InGa₂As₂Sb (space group P3m1, trigonal), +4.5% biaxial strain parallel to (0001), zero out-of-plane strain by GGA-PBEsol => avg. NN distance r_NN 2.608 Å, shortest As–neighbor distance in the first coordination shell 2.495 Å, distance from As to its farthest first-shell neighbor 2.691 Å
intermetallic AuCuSn₂ (space group Pmma, orthorhombic), +4.5% shear deformation between [100] and [001] by GGA-PBEsol => avg. NN distance r_NN 2.654 Å, shortest Au–neighbor distance in the first coordination shell 2.664 Å, distance from Au to its farthest first-shell neighbor 2.968 Å
chalcopyrite CuGaTe₂, +1.6% biaxial strain parallel to (001), zero out-of-plane strain by GGA-PBE => avg. NN distance r_NN 2.644 Å, shortest Ga–neighbor distance in the first coordination shell 2.712 Å, distance from Ga to its farthest first-shell neighbor 2.712 Å
trigonal Te (space group P3₁21, trigonal) by GGA-PBE (remark: doubtful) => avg. NN distance r_NN 2.885 Å
rubidium cadmium fluoride RbCdF₃ (space group Pm-3m, cubic), using the CsCdF₃ cell parameters by GGA-PBE => avg. NN distance r_NN 2.468 Å, mean bond length between the Rb site and its 12 nearest neighbours 3.223 Å
GeBiGaTe₄, sheet by GGA-PBEsol => avg. NN distance r_NN 2.868 Å, thickness d from the bottommost to the topmost atom 10.64 Å, cell parameter a 4.127 Å, mean bond length between the Ga site and its 6 nearest neighbours 2.860 Å
intermetallic Th₃Tl₅ (space group Cmcm, orthorhombic), +1% biaxial strain parallel to (001), zero out-of-plane strain by r²SCAN => avg. NN distance r_NN 3.183 Å, shortest Th–neighbor distance in the first coordination shell 3.159 Å, distance from Th to its farthest first-shell neighbor 3.656 Å
intermetallic Ru₃Ir (space group Imm2, orthorhombic), +1.6% biaxial strain parallel to (100), zero out-of-plane strain by GGA-PBEsol => avg. NN distance r_NN 2.673 Å, shortest Ru–neighbor distance in the first coordination shell 2.671 Å, distance from Ru to its farthest first-shell neighbor 2.734 Å
GaAl₆PAs₆ (space group Imm2, orthorhombic), +3% shear deformation between [010] and [100] by GGA-PBE => avg. NN distance r_NN 2.464 Å, shortest Al–neighbor distance in the first coordination shell 2.417 Å, distance from Al to its farthest first-shell neighbor 2.478 Å
Ge₅Si (space group P-3m1, trigonal), -3% biaxial strain parallel to (0001), zero out-of-plane strain by r²SCAN => avg. NN distance r_NN 2.378 Å, shortest Si–neighbor distance in the first coordination shell 2.363 Å, distance from Si to its farthest first-shell neighbor 2.385 Å
WMoSeS₂Te, sheet, +1.6% uniaxial strain along the shortest lattice vector, other dimensions fixed by GGA-PBEsol => avg. NN distance r_NN 2.469 Å, thickness d from the bottommost to the topmost atom 3.418 Å, shortest S–neighbor distance in the first coordination shell 2.392 Å, distance from S to its farthest first-shell neighbor 2.423 Å
magnesium cobalt oxide MgCo₇O₈ (space group P3m1, trigonal), +1.5% [0001] uniaxial strain, lateral dimensions fixed by GGA-PBE (remark: not the ground state) => avg. NN distance r_NN 1.978 Å, shortest Co–neighbor distance in the first coordination shell 1.973 Å, distance from Co to its farthest first-shell neighbor 2.015 Å
Pd₄GeSi (space group P-6m2, hexagonal), using the Ni₄GeSi cell parameters by r²SCAN => avg. NN distance r_NN 2.335 Å, average Pd-site bond length (first coordination sphere) 2.533 Å
SiGe (space group R-3m), on the lattice of SiSn by GGA-PBE => avg. NN distance r_NN 2.607 Å, mean bond length between the Ge site and its 4 nearest neighbours 2.639 Å
indium aluminum nitride InAlN₂ (space group P3m1, trigonal), -3% biaxial strain parallel to (0001), zero out-of-plane strain by GGA-PBE => avg. NN distance r_NN 1.963 Å, shortest Al–neighbor distance in the first coordination shell 1.855 Å, distance from Al to its farthest first-shell neighbor 1.957 Å
calcium gold silicide CaAu₂Si₂ (space group I4/mmm, tetragonal), using the LaAu₂Si₂ cell parameters by GGA-PBE => avg. NN distance r_NN 2.648 Å, mean bond length between the Ca site and its 16 nearest neighbours 3.350 Å
tin zirconium niobium oxide SnZrNb₂O₈ (space group Pmm2, orthorhombic), using the SnZrTi₂O₈ cell parameters by GGA-PBEsol => avg. NN distance r_NN 2.029 Å, mean bond length between the Nb site and its 4 nearest neighbours 2.013 Å
titanium vanadium oxide TiVO₄ (space group Cm, monoclinic), +2.4% biaxial strain parallel to (010), zero out-of-plane strain by GGA-PBE => avg. NN distance r_NN 1.840 Å, shortest V–neighbor distance in the first coordination shell 1.708 Å, distance from V to its farthest first-shell neighbor 2.217 Å
Ba₂NF (space group P-3m1, trigonal), +4.5% biaxial strain parallel to (0001), zero out-of-plane strain by GGA-PBE => avg. NN distance r_NN 2.875 Å, shortest F–neighbor distance in the first coordination shell 3.064 Å, distance from F to its farthest first-shell neighbor 3.064 Å
BN, sheet, uniaxial Δa/a_0 = +2.4%, with a the shortest lattice vector by GGA-PBE => avg. NN distance r_NN 1.450 Å, thickness d from the bottommost to the topmost atom 0.000 Å, shortest B–neighbor distance in the first coordination shell 1.450 Å, distance from B to its farthest first-shell neighbor 1.471 Å, transverse in-plane strain ε_trans -0.518 %
Ag3Cu3SnSb (space group Pmm2), +2% biaxial strain in the (001) plane, other dimensions held by GGA-PBEsol => avg. NN distance r_NN 2.768 Å, shortest Ag–neighbor distance in the first coordination shell 2.776 Å, distance from Ag to its farthest first-shell neighbor 3.075 Å
LaOs3Si2 (space group P6/mmm), +2% uniaxial strain along [11-20], other dimensions held by GGA-PBEsol => avg. NN distance r_NN 2.593 Å, shortest La–neighbor distance in the first coordination shell 3.196 Å, distance from La to its farthest first-shell neighbor 3.752 Å
intermetallic CoAgAl (space group P3m1, trigonal), using the CoCuAl cell parameters by GGA-PBE => avg. NN distance r_NN 2.438 Å, mean bond length between the Ag site and its 12 nearest neighbours 2.661 Å
IrNiGeSi (space group Pmn2₁, orthorhombic), +1.5% shear deformation between [010] and [001] by GGA-PBEsol => avg. NN distance r_NN 2.382 Å, shortest Ge–neighbor distance in the first coordination shell 2.392 Å, distance from Ge to its farthest first-shell neighbor 2.820 Å